First-principles data

a parallel bilayer of SnSe2 on GaSe midway between AbbA BcA and AbbA CaB stacking (sites lettered from the bottom, anions in capitals, strained to a common lattice) was studied in HSE06-D3(BJ) on r2SCAN+rVV10 geometries (remark: not checked against measurements), where its electrostatic potential step (vacuum above minus below) equals -26.3 mV.
A Ga atom (bonded to 4 O; 2.74 Å from the defect) at interstitial H (charge +1; as a hydroxyl; nearest metals Zn at 2.3 Å, Zn at 2.4 Å, In at 2.5 Å, Ga at 2.7 Å and Ga at 3.4 Å) in amorphous InGaZnO4 of low density (5.53 g/cm³) was studied in r2SCAN (remark: not checked against measurements; a learned potential made the glass; without the cell's charged background, about 0.2 eV higher per unit of positive charge; with the core hole its sign may differ), where its initial-state Ga 1s binding-energy shift (relative to its element's mean in the defect-free film) equals -0.07 eV and its initial-state Ga 1s binding-energy shift (relative to the same atom without the defect) equals 0.08 eV.
Within r2SCAN with semicore states, an O atom (bonded to 4 In at 2.14 to 2.21 Å) in amorphous In-Ga-Zn-O (In:Ga:Zn = 2:1:1) (undefected host, quenched structure no. 5) (remark: such values missed their lab check; a learned potential made the glass) is found to have a quadrupole coupling C_Q of ¹⁷O of 1.72 MHz.
Within PBEsol ΔSCF on r2SCAN+rVV10 geometries, a C atom (bonded to 3 H and Si; one of 3 alike) of intact adsorbed SiMe3Cl on clean (100) surface of MgO (surface coverage 0.71 nm⁻²) (remark: its lab check passed, but had no case like this; at best metastable, as a reacted form is lower) is found to have a core-level C 1s binding energy (from the vacuum level of the adsorbate-free surface, calibrated to one measured line) of 289.40 eV.
Bis(ethylcyclopentadienyl)ruthenium adsorbed on a full inhibitor layer of pyridine (bound by pyridine + H* → C5H6N*; 1.4 per nm²), less one molecule per cell, on amorphous TiO$_{2}$ with 4.1 OH per 100 Å² of surface (1.46 nm² slab cell, gas phase at 10 Pa) was studied in transition-state theory on r2SCAN+rVV10 (remark: not checked against measurements; one patch of a glass that a learned potential made; with estimated vibrations), where its log10 of the equilibrium fractional coverage by the intact molecule, ignoring reactions (250 °C) equals -5.6.
Within r2SCAN, an O atom (bonded to 3 In; 3.13 Å from the defect) at an O vacancy holding two H (charge 0; as two H on metals; the missing O was bonded to 4 In; nearest metals In at 2.1 Å, In at 2.2 Å, In at 2.7 Å, In at 3.0 Å and In at 3.5 Å) in a-In-Zn-O (cation ratio In:Zn = 2:1) (remark: not checked against measurements; a learned potential made the glass; the structure isn't a minimum in HSE06; with the core hole its sign may differ) is found to have an initial-state O 1s binding-energy shift (relative to its element's mean in the defect-free film) of -0.11 eV and an initial-state O 1s binding-energy shift (relative to the same atom without the defect) of 0.03 eV.
Fe in solid solution in scandium trialuminide in Pm$\bar{3}$m (rich conditions defined by equilibrium with the elemental solids or by vacancy formation energies falling to zero, other intermetallic or compound phases disregarded) was studied in optB86b-vdW on r2SCAN geometries (remark: the same calculation in r2SCAN missed its lab check), where its equilibrium activation energy of diffusion by Al vacancies, from its most stable site (Al-rich) equals 3.04 eV and its equilibrium activation energy of diffusion by Al vacancies, from its most stable site (Sc-rich) equals 2.40 eV.
A C atom (bonded to 3 H and Ga; one of 2 alike) of intact adsorbed GaMe3 on amorphous Al$_{2}$O$_{3}$ with 7.2 F atoms/nm² (surface coverage 0.90 nm⁻²) was studied in r2SCAN ΔSCF on r2SCAN+rVV10 geometries (remark: not checked against measurements; one small patch, and a learned potential made the glass; the surface is metastable, as it has a lower form; at best metastable, as a reacted form is lower; a bond of the surface opens), where its core-level C 1s binding-energy shift (relative to C bonded to 3 H and Ga in gaseous GaMe3) equals 0.37 eV, its initial-state part of the C 1s shift (relative to C bonded to 3 H and Ga in gaseous GaMe3) equals 1.23 eV and its final-state (screening) part of the C 1s shift (relative to C bonded to 3 H and Ga in gaseous GaMe3) equals -0.86 eV.
the bcc Ta(110) / fcc Cu(111) junction (the lowest in energy of 3 small samples, listed from the bottom up, matched at 10:14 surface cells, strained by up to 1.6%, each crystal's close-packed rows turned from the last one's by 9°, with about 50% of the atoms exchanged at random between the two interfacial planes) was studied in r2SCAN + Landauer transport (remark: this method missed its lab check on sharp joins of pure metals; the mixing is imposed, and needn't be stable), where its specific resistance equals 1.12 fΩ m², its mean electron reflection probability (incident from the lower Ta) equals 68.6 %, its mean electron reflection probability (incident from the upper Cu) equals 51.8 % and its Landauer conductance per area equals 0.5383 ×10¹⁵ S/m².
the reaction Mo(cyclo[CCHCHCHCHCH])(C6H6)* → Mo(C6H6)* + cyclo[CCHCHCHCHCH]* on Mo/N-terminated β-Mo2N(001) was studied in optB88-vdW//rev-vdW-DF2 (remark: the same calculation in rev-vdW-DF2 missed its lab check; a much lower path may exist), where its activation barrier from the adsorbed reactant equals 1.78 eV.
O vacancy with added F near the amorphous SiO$_{2}$/amorphous InGaZnO$_{4}$ interface (model 2) (in the amorphous SiO$_{2}$, 0.5 Å away from interface 2) was studied in r2SCAN (remark: one site in one model; includes a wider rearrangement of the stack; not checked against measurements), where its passivation reaction energy (negative if exothermic) exchanging atoms with F2 molecules (Fermi level at mid-gap of amorphous InGaZnO4) equals -4.58 eV and its passivation reaction energy (negative if exothermic) from HF, releasing 1/2 H2 (Fermi level at mid-gap of amorphous InGaZnO4) equals -1.76 eV.
a near-interface Si dangling bond with three Si back-bonds at SiO$_{2}$/Si(001) in model 3 (0.8 Å into the Si from interface 2, total charge 0, reaction: Si• + H2 → Si-H + H) was studied in HSE06 (remark: one path at one site in one model; this method missed its lab check), where its forward barrier equals 1.09 eV.
An In atom (neighbours O at 2.11, 2.19, 2.22, 2.26, 2.28 and 2.44 Å; nearest metal Ga at 3.13 Å) in amorphous In-Ga oxide (In:Ga = 1:1) (defect-free, quenched sample 4) was studied in r2SCAN (remark: not checked against measurements; a learned potential made the glass), where its initial-state In 1s binding-energy shift (relative to its element's mean in the defect-free film) equals 0.56 eV.
A Pd-for-Si substitution in quartz (silica) in P3$_{2}$21 (lowest-energy configuration for each charge state) was studied in HSE06 (remark: the supercell may bias an open shell's anisotropy; not checked against measurements), where its slope of the formation energy with tensile biaxial strain in the (001) plane (charge +1, Fermi level at the valence band top) equals 70 meV/%, its slope of the formation energy with tensile strain under uniaxial stress along [100] (charge +1, Fermi level at the valence band top, minimum over orientations) equals -1 meV/% and its slope of the formation energy with tensile strain under uniaxial stress along [100] (charge +1, Fermi level at the valence band top, maximum over orientations) equals 52 meV/%.
an MFM capacitor at V = 0 (film: Pca21 Hf$_{0.5}$Zr$_{0.5}$O$_{2}$ (001), both electrodes: TiN (111) with Ti termination) (8 cation planes thick, ordered alloy, rock-salt TiN strained to fit the film, abrupt single-domain model, polarization counted from cubic fluorite, with 1 O removed for each outermost cation at its top interface, polarized toward the top interface) was studied in r2SCAN+rVV10 (remark: not checked against measurements), where its out-of-plane strain in the film's middle (relative to the bulk at the same in-plane lattice) equals 0.2 % and its mean out-of-plane polar cation-anion offset in the bulk equals 0.29 Å.
Within B2GP-PLYP-D3(BJ)//ωB97X-D3(BJ), gaseous AgCl(PMe3) (name: chloro(trimethylphosphine)silver) (remark: not checked against measurements; the ion is at best metastable) is found to have an anion vertical detachment energy of 0.82 eV.